First-principles data

RPBE on rescaled r2SCAN geometries run on MoP (space group P-6m2), N trapped at a vacancy of P (remark: not checked against measurements) finished: log10 of the vacancy concentration per host atom required to trap 50% of the N at 100 °C = -45.1, log10 of the vacancy concentration per host atom required to trap 50% of the N at 400 °C = -25.4, log10 of the vacancy concentration per host atom required to trap 50% of the N at 800 °C = -16.3
DFT (r2SCAN) run on titanium monocarbide (space group Fm-3m, no. 225), N trapped at a vacancy of C (remark: not checked against measurements; the lowest interstitial has a host atom off its site, which may take a high barrier to reach; in the undisturbed crystal it would dissolve less, bind to vacancies much more strongly and perhaps move faster) finished: log10 of the vacancy concentration per host atom required to trap 50% of the N at 100 °C = -55.8, log10 of the vacancy concentration per host atom required to trap 50% of the N at 400 °C = -30.4, log10 of the vacancy concentration per host atom required to trap 50% of the N at 800 °C = -18.7